First-principles data

scalar-relativistic CCSD(T) predicts that an isolated pair of neutral Li and Xe atoms (lowest electronic state found, spin-unrestricted) (remark: less sure, as one determinant describes the pair poorly; unlike r2SCAN's) has a 2M_S at R = 0.1 Å of 1. GGA-PBEsol gives the band of the antisymmetric Ru-C stretch of CH bonded to two C and Ru (mixed with the skeletal bend at CH bonded to two C and Ru; one mode per cell) at the reacting site after the step Si-H* + RuCp2 → Si-Ru(C5H5)* + CpH on H-saturated Si(100)-2×1 (two H per dimer, one on each Si) (1.2 nm² cell) (remark: the product may have lower forms) a harmonic wavenumber of 392 1/cm. r²SCAN gives an O atom (bonded to 2 In, 1 Ga and 1 Zn; 2.93 Å from the defect) at interstitial H (charge -1; as H on metal; nearest metals Zn at 1.6 Å, In at 1.9 Å, Zn at 2.9 Å, In at 3.1 Å and Ga at 3.2 Å) in amorphous InGaZnO4 generated with a cooling rate of 270 K/ps (remark: such values missed their lab check; a learned potential made the glass; usually not the lowest form at this charge; the sign means little, as η is near 1) a NQCC C_Q for ¹⁷O of 1.79 MHz and an electric-field-gradient (EFG) asymmetry η of 0.93. optB88-vdW//r²SCAN+rVV10 predicts that (1-ethyl-1,4-cyclohexadiene)(ethylbenzene)ruthenium adsorbed on a full inhibitor layer of acetic acid (bound by AcOH + OH* → C2H3O2* + H2O; 3.4 per nm²), less one molecule per cell, on amorphous SiO2 surface with an OH density of 4.1 nm⁻² (1.45 nm² cell) (remark: not checked against measurements; crowded by its periodic images; one patch of a glass that a learned potential made; the slab has a lower form) has an adsorption energy of the intact molecule, negative when bound of -1.16 eV. rev-vdW-DF2 gives MoO2Br2 adsorbed on Mo(110) precovered with 8.0 O per nm² (1.12 nm² cell) (remark: this method missed its lab check on clean surfaces; the layer rearranges into a higher form than its reference, and a lower one may exist; it may split as it lands) an adsorption energy (negative values indicate binding) of -3.84 eV and a change in adsorption energy relative to the clean surface (positive = weaker binding) of 1.60 eV. rev-vdW-DF2 predicts that the reaction CH3C(C)CH3* → CH3C(C)CH2* + H* on Mo/N-terminated β-Mo2N(001) (remark: not checked against measurements) has an energy change of the surface reaction, each species adsorbed on its own of -0.11 eV. DD-r²SCAN predicts that the point defect Si_Zr in monoclinic O2Zr (P21/c, No. 14) (net spin 1 μB at charge -1 and 0 μB at charge -2) (remark: a lower electronic state was found; such barriers missed their lab check, and real ones can be far lower) has a classical e⁻ capture barrier (CCD curve crossing, q_initial = -1) of 0.05 eV and a Marcus activation energy for electron capture by the defect in charge state -1 of 0.07 eV. transition-state theory on HSE06-D3(BJ)//r²SCAN+rVV10 gives the reaction C2H5S* → C2H4 + S* + H* at a full inhibitor layer of ethanethiol (bound by EtSH + OH* → C2H5S* + H2O; 3.3 per nm²) on amorphous HfO2 surface with an OH density of 6.7 nm⁻² (1.19 nm² cell) (remark: r2SCAN+rVV10 missed its lab check on layers' densities and losses; one patch of a glass that a learned potential made; the reference surface relaxed to a lower form; with estimated vibrations) a lg(r_net / s⁻¹) per site, competing pathways excluded, T = 150 °C of -11.6, a lg(r_net / s⁻¹) per site, competing pathways excluded, T = 250 °C of -7.0, a lg(r_net / s⁻¹) per site, competing pathways excluded, T = 350 °C of -3.9 and a lg(r_net / s⁻¹) per site, competing pathways excluded, T = 450 °C of -1.6. r²SCAN+rVV10 gives TiCl4 adsorbed on a full inhibitor layer of (dimethylamino)trimethylsilane (bound by SiMe3(NMe2) → SiC5H14N* + ½ H2; 1.9 per nm²), less one molecule per cell, on clean (0001) facet of Ru (1.57 nm² cell) (remark: not checked against measurements) an adsorption energy of the intact molecule, negative when bound of -3.69 eV. r²SCAN+rVV10 gives rutile TiO2 with 2 Ti replaced by Sc and 1 oxygen vacancy in a supercell of 8 formula units (lowest arrangement found, (001) film at -2% biaxial strain, space group Imm2) (remark: not checked against measurements) an effective number of nearest neighbors around Sc of 6, a maximum displacement of scandium atoms from their ideal sites of 0.08 angstrom and a maximum displacement of oxygen atoms from their ideal sites of 0.17 angstrom.